Crystal	Symmetry	Theory	Distance to the next valence band [eV]
Al$_{2}$MgSe$_{4}$	I$\bar{4}$2m, tetragonal	r2SCAN+rVV10	0.00